First-principles data

formula; space group; method; result
MnFeCo2Ni4; Pmm2, orthorhombic; DFT-PBEsol; "unit-cell parameter a 3.477 angstrom; cell length b 3.491 angstrom; cell parameter along the c axis 6.991 angstrom; volumetric mass density 9.068 g/cc; average nearest-neighbor distance 2.451 angstrom; shortest Co–neighbor distance in the first coordination shell 2.442 angstrom"
ScIrCo; Pnma; DFT-PBE; "unit-cell parameter a 6.646 angstrom; cell length b 3.979 angstrom; cell parameter along the c axis 7.277 angstrom"
In2PAs; R3m, rhombohedral; DFT-PBE; "unit-cell parameter a 4.294 angstrom; cell parameter along the c axis 21.05 angstrom; volumetric mass density 4.972 g/cc; average nearest-neighbor distance 2.608 angstrom"
InBNP; P3m1, trigonal; rev-vdW-DF2; "unit-cell parameter a 2.923 angstrom; cell parameter along the c axis 14.94 angstrom; volumetric mass density 5.126 g/cc; average nearest-neighbor distance 2.083 angstrom"